Simulation summary

Crystal; System; Functional; Remark; Quadrupole coupling C_Q of ¹⁷O [MHz]; Field-gradient asymmetry η
InGaZnO4 (amorphous); "O atom (bonded to 2 In and 1 Ga; 1.55 Å from the defect) at interstitial H (charge +1; as a hydroxyl; nearest metals In at 2.5 Å, Ga at 2.5 Å, Zn at 2.5 Å, In at 2.5 Å and In at 3.0 Å)"; r2SCAN; "such values missed their lab check; a learned potential made the glass"; -2.47; 0.60